Simulation summary

r²SCAN0 predicts that NaAlPH [P63mc] (at 10 GPa) has a theoretical smallest direct gap of 4.729 eV.